Calculated properties

## C on O's site with added H near the interface of amorphous HfO2 on amorphous In2O3, 6.4 Å into the amorphous In2O3 from interface 1
TASK results
remark: one site in one model; shallow levels aren't counted; includes a wider rearrangement of the stack
stable charge across the gap of amorphous In2O3: 7 e